Computed values

AlInPAs [No. 25], +0.5% [001] uniaxial strain / PBEsol / energy relative to the unstrained cell 0.110 meV/atom / uniaxial stress, positive in tension 0.310 GPa
In7P4As3 [No. 8], +2.4% (001) biaxial strain / PET-MAD-S 1.6 (machine-learned potential) / energy relative to the unstrained cell 10.80 meV/atom / mean in-plane stress, positive in tension 2.676 GPa